Computed values

trigonal K2NaNb3S9 (potassium sodium niobium sulfide) (P3m1, no. 156) by PBEsol (remark: doubtful: it includes the strain energy of another functional's geometry) → formation energy -0.94 eV atom⁻¹
tetragonal Sc3InN (scandium indium nitride) (P4/mmm, no. 123), O_N, doped with 16.7% oxygen and biaxially strained by -0.5% in the (001) plane by PBE → a-axis lattice constant 4.448 Å, c-axis length 4.484 Å, doped-site bond distance d_avg, averaged over the 6 nearest neighbours 2.255 Å, ΔV_atom/V_atom -0.071 %
3R-niobium(IV) selenide by LDA → electronic DOS in a window of about ±0.2 eV centered on the Fermi energy 0.874 states/eV per atom, average v_F 2.616 10⁵ m/s
CoNiSi4 (Pmmn), (100) surface, 7.5 Å film by LDA → electronic DOS in a window of about ±0.2 eV centered on the Fermi energy 0.403 states/eV per atom